Simulation summary

Compound, Space group, Functional, Bulk modulus B0 [GPa]
TaZr2ScBa4O12, "I4/mmm, tetragonal", r2SCAN, 161